Computed values

DFT (r2SCAN) predicts that Al4Y4O11 (space group P1) has a strongest Raman line of 414 cm-1, a strongest Raman line percent of area of 7, a strongest Raman line efficiency of 81 ×10⁻⁹ per cm per sr, a total Raman efficiency of 1100 ×10⁻⁹ per cm per sr and a mean electronic permittivity of 4.64.

DFT (r2SCAN) predicts that Sr3YB3O9 (space group R-3) has a strongest Raman line of 322 cm-1, a strongest Raman line percent of area of 16, a strongest Raman line efficiency of 18 ×10⁻⁹ per cm per sr, a total Raman efficiency of 120 ×10⁻⁹ per cm per sr and a mean electronic permittivity of 3.03.

DFT (r2SCAN) gives Al2CS (space group P-4m2) a strongest Raman line of 237 cm-1, a strongest Raman line percent of area of 52, a strongest Raman line efficiency of 110 ×10⁻⁹ per cm per sr, a total Raman efficiency of 200 ×10⁻⁹ per cm per sr and a mean electronic permittivity of 6.27.

DFT (r2SCAN) gives AlNdBa2O5 (space group P2_1) a strongest Raman line of 144 cm-1, a strongest Raman line percent of area of 10, a strongest Raman line efficiency of 21 ×10⁻⁹ per cm per sr, a total Raman efficiency of 220 ×10⁻⁹ per cm per sr and a mean electronic permittivity of 3.71.

DFT (r2SCAN) predicts that KGe3TaO9 (space group P-6c2) has a strongest Raman line of 465 cm-1, a strongest Raman line percent of area of 28, a strongest Raman line efficiency of 94 ×10⁻⁹ per cm per sr, a total Raman efficiency of 330 ×10⁻⁹ per cm per sr and a mean electronic permittivity of 3.01.

DFT (r2SCAN) gives barium tetragermanate-type BaSi4O9 (space group P321) a strongest Raman line of 593 cm-1, a strongest Raman line percent of area of 13, a strongest Raman line efficiency of 11 ×10⁻⁹ per cm per sr, a total Raman efficiency of 90 ×10⁻⁹ per cm per sr and a mean electronic permittivity of 2.86.

DFT (r2SCAN) predicts that ZnO (space group P3m1) has a strongest Raman line of 86 cm-1, a strongest Raman line percent of area of 32, a strongest Raman line efficiency of 16 ×10⁻⁹ per cm per sr, a total Raman efficiency of 50 ×10⁻⁹ per cm per sr and a mean electronic permittivity of 4.46. Experimentally, ZnO (wurtzite, P63mc) has an electronic permittivity of 3.7 (298 K).

DFT (r2SCAN) predicts that GaTaO4 (space group Pnc2) has a strongest Raman line of 744 cm-1, a strongest Raman line percent of area of 16, a strongest Raman line efficiency of 100 ×10⁻⁹ per cm per sr, a total Raman efficiency of 620 ×10⁻⁹ per cm per sr and a mean electronic permittivity of 4.70.

DFT (r2SCAN) predicts that Ru3UB2 (space group P6/mmm) has a strongest Raman line of 587 cm-1.

DFT (r2SCAN) gives Ga5CuS8 (space group C2) a strongest Raman line of 369 cm-1, a strongest Raman line percent of area of 17, a strongest Raman line efficiency of 840 ×10⁻⁹ per cm per sr, a total Raman efficiency of 4900 ×10⁻⁹ per cm per sr and a mean electronic permittivity of 6.15.

DFT (r2SCAN) predicts that Ag2HgSiS4 (space group Pmn21) has a strongest Raman line of 260 cm-1, a strongest Raman line percent of area of 19, a strongest Raman line efficiency of 1300 ×10⁻⁹ per cm per sr, a total Raman efficiency of 6800 ×10⁻⁹ per cm per sr and a mean electronic permittivity of 6.65.

r2SCAN+rVV10 and r2SCAN predicts that HgCd2S3 (space group Cc) has a strongest Raman line of 214 cm-1, a strongest Raman line percent of area of 18, a strongest Raman line efficiency of 220 ×10⁻⁹ per cm per sr, a total Raman efficiency of 1300 ×10⁻⁹ per cm per sr and a mean electronic permittivity of 6.55.